HSE06 hybrid DFT predicts that Ag1 C2 Na1 (110) (No. 123) (10.5 Å slab) has a calculated bandgap of 2.77 eV. DFT (PBEsol) predicts that a W_{Ta}^× center (3-fold site) in C3 Nb1 Ta2 W1 (No. 160) (28-atom cell, μ_i = μ_i(pure element)) has a ΔE_f of 0.71 eV. HSE06 hybrid DFT predicts that ordered In3Se0.25S0.75 (No. 166) has a density of electronic states g(E) within roughly 0.4 eV on either side of the Fermi level of 0.315 states/eV per atom and a formation energy referenced to the R-3m phases of In3Se and In3S of 2.247 meV/atom. r2SCAN meta-GGA gives Mg1 Mn1 O2 (No. 11) a highest spin moment of any atom of 4.462 Bohr magnetons. HSE06 hybrid DFT gives Cd1 Pb2 S3 (001) (No. 71) (6.1 Å slab) (remark: doubtful: it includes the strain energy of another functional's geometry) a surface formation energy of 0.52 J m-2. HISS+SOC gives the (001) surface of RbTlAu2I4 (I222) (8.7 Å film) an electron affinity of 3.11 eV. PBEsol+SOC gives perovskite InCrO3 (001) (7.7 Å slab) (remark: not the ground state) a highest spin moment of any atom of 2.757 Bohr magnetons and a maximum absolute local orbital moment of 0.040 Bohr magnetons. HSE06 hybrid DFT gives Al1 Ru3 Sc2 (010) (No. 65) (19.7 Å slab) a density of electronic states g(E) within roughly 0.2 eV on either side of the Fermi level of 0.485 states/eV per atom. DFT-LDA predicts that pyrite-type PtP2 (Pa-3) has a calculated largest eigenvalue gap in the neighborhood of the Fermi level of 1.020 eV and a calculated ε(lowest unoccupied) − ε(highest occupied) of 1.020 eV. HSE06 hybrid DFT predicts that a V_{S}^× center (site 1 of 2) in α-BaCu2S2 (40-atom cell, μ_i = μ_i(pure element)) (remark: doubtful: it includes the strain energy of another functional's geometry) has a ΔE_f of 3.72 eV. DFT-LDA predicts that a Li_{Cu} center (next to 4 Ag and 8 Al) in Ag1 Al12 Cu3 (No. 69) (1 in every 6 substituted) (remark: doubtful: it includes the strain energy of another functional's geometry) has an energy of substitution of -0.21 eV. r2SCAN+rVV10 predicts that a V_{Ta}^× center in Mo1 Se8 Ta2 W1 (No. 187) (36 atoms/cell) has a mean outward displacement of first-shell atoms from the defect site of -0.045 Å and a maximum host-atom displacement of 0.052 Å. r2SCAN meta-GGA gives ordered Sc2Te0.5Se0.5 (No. 63) a density of electronic states g(E) within roughly 0.4 eV on either side of the Fermi level of 0.795 states/eV per atom and a formation energy referenced to the I4/mmm phases of Sc2Te and Sc2Se of 25.61 meV/atom. r2SCAN meta-GGA gives Bi2 Ti1 (101) (No. 140) (11.2 Å slab) a surface formation energy of 0.69 J m-2. r2SCAN+SOC predicts that F6 Ga1 Li1 Tl2 (No. 164) (remark: doubtful) has a hole eff. mass (directional harmonic avg.) of 1.712 m_e. HISS gives O substituting for S in CuAu-ordered CuInS2 (P-4m2) (1 in 16) a calculated largest eigenvalue gap in the neighborhood of the Fermi level of 1.630 eV and a calculated ε(lowest unoccupied) − ε(highest occupied) of 1.630 eV. When undoped CuInS2 (tetragonal, I-42d) is measured, the band gap is 1.5 eV (direct). HSE06 hybrid DFT gives a neutral Ti vacancy in Ti4CoBi2 (C2/c) (28-atom cell, from the pure elements) (remark: doubtful: it includes the strain energy of another functional's geometry) a ΔE_f of 1.93 eV. r2SCAN meta-GGA gives an Al_{Zn} center in K1 Li1 O2 Zn1 (No. 12) (1 in every 6 substituted) an a of 10.79 Å, a unit-cell edge length b of 3.349 Å, a c-axis length of 8.260 Å, an avg. dopant–NN distance (4 neighbors) of 1.793 Å and a change in average atomic volume of 2.748 %. r2SCAN meta-GGA gives Cr2 Pt4 Rh3 (001) (No. 12) (7.6 Å slab) (remark: not the ground state; doubtful) a work function Φ of 4.68 eV. DFT (PBEsol) gives the (110) surface of NpCl4 (I41/amd) (14.5 Å film) a highest spin moment of any atom of 3.126 Bohr magnetons. HSE06 hybrid DFT gives the (100) surface of MnRh2Sb (I4/mmm) (6.1 Å film) a work function Φ of 4.39 eV. HISS gives the (11-20) surface of LiSnBr3 (R3c) (10.8 Å film) an ionization energy of 7.12 eV. HSE06 hybrid DFT predicts that a Te_{P} center (next to 4 In) in Ga5 In2 P3 Sb4 (No. 8) (1 in every 9 substituted) has a calculated ε(lowest unoccupied) − ε(highest occupied) of 0.000 eV. HSE06 hybrid DFT gives a Hg_{Ca}^× center in Ca1 Hg1 P2 Sr1 (No. 36) (30 atoms/cell) a calculated largest eigenvalue gap in the neighborhood of the Fermi level of 1.104 eV and a calculated ε(lowest unoccupied) − ε(highest occupied) of 1.104 eV. DFT (PBEsol) predicts that Mn1 Pt2 Zr1 (100) (No. 139) (8.0 Å slab) has a density of electronic states g(E) within roughly 0.2 eV on either side of the Fermi level of 0.819 states/eV per atom, a spin polarization near the Fermi level of -37.98 % and a highest spin moment of any atom of 4.175 Bohr magnetons. r2SCAN+SOC gives Ir1 Nb1 Ti1 V1 (No. 216) a V/N of 14.9 A^3/atom. r2SCAN meta-GGA predicts that RhNi4Al5 (P4/mmm) has a formation enthalpy of -0.77 eV atom⁻¹. DFT (PBEsol) predicts that the (100) surface of LuBiO4 (P21/c) (7.6 Å film) has a surface formation energy of 1.12 J m-2. r2SCAN+rVV10 gives Ni6BSn2 (Fm-3m) a density of electronic states g(E) within roughly 0.2 eV on either side of the Fermi level of 0.614 states/eV per atom. DFT (PBEsol) gives Al1 Ni1 Ti2 (No. 139) (remark: doubtful: it relaxed to a cell whose proportions differ from the given one's by over 8%) a density of electronic states g(E) within roughly 0.4 eV on either side of the Fermi level of 1.068 states/eV per atom. r2SCAN meta-GGA predicts that a Ga_{As} center in As1 Ca3 P2 (No. 189) (1 in every 6 substituted) has an energy of substitution of 2.08 eV. HSE06 hybrid DFT predicts that Au1 Br2 I3 K2 (No. 2) has an average nearest-neighbor distance for bromine atoms of 2.456 Å.